Computed values

CuGdPbSe<sub>3</sub> (space group Cmcm); r2SCAN+rVV10; Cu 3d PDOS per atom integrated over occupied states 9.7; barycentre of the filled part of the Cu 3d band referenced to the valence band edge E<sub>v</sub> -1.89 eV; Se 4p PDOS per atom integrated over occupied states 4.7; barycentre of the filled part of the Se 4p band referenced to the valence band edge E<sub>v</sub> -2.67 eV
Y2Pt4GeSi3 (space group P-4m2); DFT-r2SCAN; imaginary part of the interband dielectric function at 3 eV 11; imaginary part of the interband dielectric function at 5 eV 8.2
Pd15PtIn4 (space group P4/mmm); DFT-r2SCAN; σ<sub>abs</sub>/V for a small spherical nanoparticle in water at λ = 400–700 nm 17 μm²/μm³; σ<sub>abs</sub>/V for a small spherical nanoparticle in water at λ = 700–1350 nm 4.3 μm²/μm³
SnZnMg<sub>5</sub> (space group P4/mmm); DFT-r2SCAN; optical dielectric constant (real part, 633 nm) -13; imaginary dielectric function ε<sub>2</sub>(633 nm) 42
MgCN<sub>2</sub> (space group Pnma); DFT-r2SCAN; Bader partial charge averaged over Mg sites 1.75 e; Bader partial charge averaged over C sites 1.78 e; Bader partial charge averaged over N sites -1.76 e
MnLaSrO<sub>4</sub> (space group Cmcm); r2SCAN+U; La 5d PDOS per atom integrated over occupied states 1.2; E<sub>F</sub>-referenced center of mass of the occupied La 5d partial DOS -3.98 eV; La 4f PDOS per atom integrated over occupied states 0.2; E<sub>F</sub>-referenced center of mass of the occupied La 4f partial DOS -3.15 eV; Mn 3d PDOS per atom integrated over occupied states 4.9; E<sub>F</sub>-referenced center of mass of the occupied Mn 3d partial DOS -4.34 eV
SnCuYSe<sub>3</sub> (space group P2<sub>1</sub>/m); r2SCAN + SOC; spin-orbit split-off energy 0.11 eV; spin-splitting energy ΔE (VB) 0.00 meV; linear spin-splitting coefficient for holes 0.00 eV Å; CB spin splitting 0.00 meV; spin-splitting parameter α of the conduction band 0.00 eV Å
InAgSr (space group Pnma); DFT-r2SCAN; bare intraband plasma frequency ħω_p 3.12 eV; unscreened plasma energy (minimum over polarisation directions) 2.69 eV; lowest bulk plasmon energy 10.56 eV; plasmonic figure of merit −ε′/ε″ at 633 nm 0.24; total solar absorptance of an opaque surface 38 %; T<sub>lum</sub> (film thickness 10 nm) 23 %
In<sub>4</sub>IrRuLa<sub>2</sub> (space group Amm2); DFT-r2SCAN; σ<sub>abs</sub>/V for a small spherical nanoparticle in water at λ = 400–700 nm 13 μm²/μm³; σ<sub>abs</sub>/V for a small spherical nanoparticle in water at λ = 700–1350 nm 5.8 μm²/μm³
LaTe (space group P63/mmc); r2SCAN+rVV10; N_5d(E<sub>F</sub>) of La in states/(eV·La atom) 0.34; N_4f(E<sub>F</sub>) of La in states/(eV·La atom) 0.061; N_5s(E<sub>F</sub>) of Te in states/(eV·Te atom) 0.001; N_5p(E<sub>F</sub>) of Te in states/(eV·Te atom) 0.026
CrVO4-type TiPO<sub>4</sub>; r2SCAN+U shifted to the HSE06 gap; direct absorption onset at α = 1 μm⁻¹ 3.46 eV; calculated absorption onset energy minus bandgap 0.22 eV; direct absorption onset at α = 10 μm⁻¹ 5.12 eV; α at 589 nm (direct transitions only) 0.00 per μm; maximum theoretical PV efficiency for a 0.5-micrometer-thick absorber (direct absorption only) 1.0 %
Cu<sub>2</sub>MgBaSi<sub>2</sub> (space group P-3m1); DFT-r2SCAN; silicon electric field gradient (V<sub>zz</sub>) 2.47 ×10²¹ V/m²; Si quadrupolar asymmetry parameter η<sub>Q</sub> 0.00